Simulation summary

Calculations on CoAl (space group R3̄m, #166) with PET-OMAD-S (machine-learned potential) yield a compression modulus of 180 GPa. In experiments on CoAl (CsCl type, Pm-3m), the bulk modulus is 162 GPa.